When WC (space group P-6m2) (structure type WC, shear plane (10-11), shear direction [-12-10], other σ_ij = 0) is calculated with r2SCAN meta-GGA (remark: not checked against measurements), the engineering shear strain γ at the ideal shear strength is 19.7 %. When Ru (space group P63/mmc) (in shear on (0001) along [2-1-10], other stresses relaxed) is calculated with r2SCAN meta-GGA (remark: not checked against measurements; in r2SCAN an instability sets in before the peak), the engineering shear strain γ at the ideal shear strength is 15.9 %. When TaSi2 (space group P6222) (C40-type structure, fully relaxed shear deformation in the (11-20)[0001] system) is calculated with DFT (PBEsol) (remark: not checked against measurements), the engineering shear strain γ at the ideal shear strength is 20.1 %. When Ge3N4 (space group P63/m) (β-Si3N4 prototype, sheared along [-12-10] on (0001), all other stresses zero) is calculated with RPBE (remark: not checked against measurements), the engineering shear strain γ at the ideal shear strength is 23.6 %. When ZrN (space group Fm-3m) ((111)[-1-12] shear loading, all other σ_ij = 0) is calculated with DFT (PBEsol) (remark: not checked against measurements; in r2SCAN an instability sets in before the peak), the engineering shear strain γ at the ideal shear strength is 24.5 %. When Co (space group P63/mmc) ((11-22)[11-2-3] shear loading, all other σ_ij = 0) is calculated with DFT (PBEsol) (remark: not checked against measurements; the functionals may not fail in the same way), the engineering shear strain γ at the ideal shear strength is 11.2 %. We ran DFT (PBEsol) on ZrO2 (space group P21/c) (baddeleyite-type, a < b < c setting, β = 99°, relaxed (pure) shear on the (110)[00-1] slip system) (remark: not checked against measurements) and found that its engineering shear strain γ at the ideal shear strength is 11.2 %. We ran RPBE on Ni (space group Fm-3m) ((111)[-1-12] shear loading, all other σ_ij = 0) (remark: not checked against measurements; in PBEsol an instability sets in before the peak) and found that its engineering shear strain γ at the ideal shear strength is 26.2 %. We ran r2SCAN meta-GGA on In (space group I4/mmm) (body-centred tetragonal structure, in shear on (011) along [100], other stresses relaxed) (remark: not checked against measurements; in r2SCAN the structure is unstable, or nearly so, even before it's strained; so low a stress is rough, and there may be a later peak; the functionals may not fail in the same way; earlier instabilities weren't tested; the crystal gives way abruptly) and found that its engineering shear strain γ at the ideal shear strength is 7.4 %. When CdSe (space group P63mc) (wurtzite phase, under pure shear stress on the (0001) plane in the [2-1-10] direction) is calculated with r2SCAN meta-GGA (remark: not checked against measurements), the engineering shear strain γ at the ideal shear strength is 28 %. We ran RPBE on MgAl2O4 (space group Fd-3m) (spinel structure, in shear on (111) along [1-10], other stresses relaxed) (remark: not checked against measurements; in r2SCAN an instability sets in before the peak) and found that its engineering shear strain γ at the ideal shear strength is 40.3 %. When GaAs (space group F-43m) ((111)[1-10] shear loading, all other σ_ij = 0) is calculated with RPBE (remark: not checked against measurements), the engineering shear strain γ at the ideal shear strength is 29.9 %. When AlV2C (space group P63/mmc) (MAX phase, shear system (0001)[2-1-10], all other stress components held at zero) is calculated with DFT (PBEsol) (remark: not checked against measurements), the engineering shear strain γ at the ideal shear strength is 14 %. We ran DFT (PBEsol) on IrO2 (space group P42/mnm) (rutile-type structure, in shear on (110) along [001], other stresses relaxed) (remark: not checked against measurements; in r2SCAN an instability sets in before the peak) and found that its engineering shear strain γ at the ideal shear strength is 31.5 %. When SiC (space group P63mc) (wurtzite phase, under pure shear stress on the (0001) plane in the [1-100] direction) is calculated with r2SCAN meta-GGA (remark: not checked against measurements), the engineering shear strain γ at the ideal shear strength is 31.5 %. We ran DFT (PBEsol) on PdCu (space group Pm-3m) ((110)[1-11] shear loading, all other σ_ij = 0) (remark: not checked against measurements; so low a stress is rough, and there may be a later peak; in r2SCAN an instability sets in before the peak) and found that its engineering shear strain γ at the ideal shear strength is 8.8 %. We ran RPBE on AlFe (space group Pm-3m) ((112)[-1-11] shear loading, all other σ_ij = 0) (remark: not checked against measurements; in r2SCAN an instability sets in before the peak) and found that its engineering shear strain γ at the ideal shear strength is 21 %. We ran r2SCAN meta-GGA on InN (space group P63mc) (wurtzite structure, in shear on (10-10) along [-12-10], other stresses relaxed) (remark: not checked against measurements) and found that its engineering shear strain γ at the ideal shear strength is 24.5 %. When BaTiO3 (space group P4mm) (tetragonal perovskite structure, in shear on (011) along [100], other stresses relaxed) is calculated with DFT (PBEsol) (remark: not checked against measurements; in r2SCAN the structure is unstable, or nearly so, even before it's strained; the structure may change to another form before the highest stress; earlier instabilities weren't tested), the engineering shear strain γ at the ideal shear strength is 17.5 %.